First-principles data

Ga-doped 3C-SiC (F-43m) with 3.7% of the Si sites substituted (1.8×10²¹ cm⁻³), periodic charge-neutral doping, pristine r2SCAN lattice constants, SOC not included; TASK on r2SCAN geometries (remark: not checked against measurements); number of free holes per dopant: 1
In-doped 3C-SiC (F-43m) with 6.25% of the Si sites substituted (3.0×10²¹ cm⁻³), periodic charge-neutral doping, pristine r2SCAN lattice constants, SOC not included; DFT (r2SCAN) (remark: not checked against measurements; one dopant per cell can't show mixed charge states); number of free holes per dopant: 1
Be-substituted GaAs (F-43m, 3.12% Be occupancy on the Ga site, 6.9×10²⁰ cm⁻³), periodic charge-neutral doping, pristine r2SCAN lattice constants, SOC not included; LAK on r2SCAN geometries (remark: not checked against measurements); number of free holes per dopant: 1
InAs (F-43m) with Si on 3.12% of the As sites (5.6×10²⁰ cm⁻³), periodic array of neutral dopants, at the undoped r2SCAN+rVV10 lattice, no spin-orbit coupling; HSE06 on r2SCAN geometries (remark: not checked against measurements); number of free holes per dopant: 1; calculated band gap of the undoped host: 0.381 eV
heavily Be-doped GaN (P6₃mc) at a doping level of 9.2×10²⁰ cm⁻³ (2.08% of Ga replaced), periodic charge-neutral doping, pristine r2SCAN lattice constants, SOC not included; DFT (r2SCAN) (remark: not checked against measurements); number of free holes per dopant: 1
In-substituted SiGe (F-43m, 3.7% In occupancy on the Ge site, 8.7×10²⁰ cm⁻³), ordered alloy, periodically repeated neutral dopants, lattice constants fixed at the undoped r2SCAN values, no SOC; DFT (r2SCAN) (remark: not checked against measurements); number of free holes per dopant: 1
SiGe (F-43m) with Al on 3.7% of the Ge sites (8.7×10²⁰ cm⁻³), ordered alloy, periodic array of neutral dopants, at the undoped r2SCAN lattice, no spin-orbit coupling; TASK on r2SCAN geometries (remark: not checked against measurements); number of free holes per dopant: 1
Zn-substituted GaAs (F-43m, 3.7% Zn occupancy on the Ga site, 8.1×10²⁰ cm⁻³), periodic charge-neutral doping, pristine r2SCAN lattice constants, SOC not included; HSE06 on r2SCAN geometries (remark: not checked against measurements); number of free holes per dopant: 1; calculated band gap of the undoped host: 1.318 eV
2H-WS₂ (space group P63/mmc) with Ta replacing 4.17% of the W atoms (7.7×10²⁰ cm⁻³), bulk layered structure, periodically repeated neutral impurities, r2SCAN+rVV10 lattice of the pure host, spin-orbit coupling not included; TASK on r2SCAN+rVV10 geometries (remark: not checked against measurements); number of free holes per dopant: 1
Si (Fd-3m) with In on 0.463% of the Si sites (2.3×10²⁰ cm⁻³), periodic array of neutral dopants, at the undoped r2SCAN lattice, no spin-orbit coupling; LAK on r2SCAN geometries (remark: not checked against measurements); number of free holes per dopant: 1
Si₃Ge (P-4m2) with a substitutional Al concentration of 7.5×10²⁰/cm³ (6.25% of Ge lattice sites), ordered alloy, periodically repeated neutral dopants, lattice constants fixed at the undoped r2SCAN values, no SOC; LAK on r2SCAN geometries (remark: not checked against measurements); number of free holes per dopant: 1
SiGe (F-43m) with Al on 3.12% of the Ge sites (7.3×10²⁰ cm⁻³), ordered alloy, periodic array of neutral dopants, at the undoped r2SCAN lattice, no spin-orbit coupling; HSE06 on r2SCAN geometries (remark: not checked against measurements); number of free holes per dopant: 1; calculated band gap of the undoped host: 1.091 eV